| formula | symmetry | system | functional | result |
|---|---|---|---|---|
| PtCo₃Si₈ | Cmmm | - | r2SCAN | density of states within about 0.4 eV of the Fermi energy 0.256 states/eV per atom |
| La3Te4 | I-43d | - | vdW-DF2 | density of states within about 0.4 eV of the Fermi energy 0.863 states/eV per atom |
| Rh₂CoBi | I4/mmm | ↑↑ spin arrangement | PBEsol | density of states within about 0.4 eV of the Fermi energy 0.857 states/eV per atom; near-E_F spin polarization -38.59 %; maximum atom-resolved spin moment 1.670 Bohr magnetons |
| Nb3Si5C6Ge2 | P3m1 | - | r²SCAN-L | density of states within about 0.4 eV of the Fermi energy 0.337 states/eV per atom |
| Cr₃NbHf₂N₆ | P3m1 | pressure: 2.5 GPa | r2SCAN | density of states within about 0.4 eV of the Fermi energy 0.237 states/eV per atom; near-E_F spin polarization -20.05 %; maximum atom-resolved spin moment 2.502 Bohr magnetons |
| UCo₃ | R3̄m | (0001) biaxial strain, ε = +4.5% | LDA | density of states within about 0.4 eV of the Fermi energy 1.758 states/eV per atom; E_strain 64.07 meV per atom; mean in-plane stress σ_∥ (positive = tensile) 16.76 GPa |
| TiAlCu₃ | R3m | R3m site ordering, fraction of unlike pairs = 50% | PBEsol | density of states within about 0.4 eV of the Fermi energy 0.489 states/eV per atom |
| Pt₄Ni₃PdAu₄In₄ | I4mm | - | HSE06 | density of states within about 0.4 eV of the Fermi energy 0.276 states/eV per atom |
| Cu₁₂Zn₃Sn | P4/mmm | pressure: 4 GPa | r2SCAN | density of states within about 0.4 eV of the Fermi energy 0.265 states/eV per atom |
| Ta₃AgAu | Fmm2 | Fmm2 atomic arrangement | r2SCAN | density of states within about 0.4 eV of the Fermi energy 0.558 states/eV per atom; relative energy vs. I4mm ordering -2.211 meV per atom |
| NbMoSe₄ | R3m | pressure: 8 GPa | optB86b-vdW | density of states within about 0.4 eV of the Fermi energy 0.369 states/eV per atom |
| CrCu2 | I4/mmm | - | BLYP | density of states within about 0.4 eV of the Fermi energy 0.581 states/eV per atom; maximum atom-resolved spin moment 3.228 Bohr magnetons |
| TaNb₃S₈ | Imm2 | pressure: 3 GPa | SCAN+rVV10 | density of states within about 0.4 eV of the Fermi energy 0.645 states/eV per atom |
| TiPt₃Se₆Te₂ | P3m1 | - | rev-vdW-DF2 | density of states within about 0.4 eV of the Fermi energy 0.447 states/eV per atom; near-E_F spin polarization 6.61 %; maximum atom-resolved spin moment 0.132 Bohr magnetons |
| Y₄AsSb₂Se | Imma | Imma site ordering, fraction of unlike pairs = 46% | HISS | density of states within about 0.4 eV of the Fermi energy 0.219 states/eV per atom |
| Mo2Re2S7Se | P3m1 | at 1 GPa | HSE06+D3(BJ) | density of states within about 0.4 eV of the Fermi energy 0.370 states/eV per atom |
| Mo₄Ru₆CoNi | Cm | - | BEEF-vdW | density of states within about 0.4 eV of the Fermi energy 1.065 states/eV per atom |
| 4Hc-tantalum diselenide | - | (0001)-plane biaxial strain: +1%, cell clamped out of plane | HSE06+D3(BJ) | density of states within about 0.4 eV of the Fermi energy 0.520 states/eV per atom |
| WTiO₄ | Pnna | - | PBEsol | density of states within about 0.4 eV of the Fermi energy 0.412 states/eV per atom |
| Sc₃HfAg₄ | I4/mmm | I4/mmm site ordering, fraction of unlike pairs = 50% | AM05 | density of states within about 0.4 eV of the Fermi energy 1.118 states/eV per atom |
| Pb₂SnSi₃C₆ | P1 | - | HSEsol | density of states within about 0.4 eV of the Fermi energy 0.035 states/eV per atom |
| Fe₂Pd₁₂ZnHg | I4/mmm | ferromagnetic (101) planes stacked antiferromagnetically | SOGGA11 | density of states within about 0.4 eV of the Fermi energy 1.018 states/eV per atom; maximum atom-resolved spin moment 3.218 Bohr magnetons |
| Ta11NbCr4 | Pm-3m | +1% uniaxial strain along [111] | MS-B86bl | density of states within about 0.4 eV of the Fermi energy 1.211 states/eV per atom |
| Fe₇Co₂Al₃ | C2/m | - | PBEsol | density of states within about 0.4 eV of the Fermi energy 0.832 states/eV per atom; near-E_F spin polarization -15.03 %; maximum atom-resolved spin moment 2.483 Bohr magnetons; relative energy taking the Immm atomic ordering with 67% unlike-species pairs as zero -81.09 meV per atom |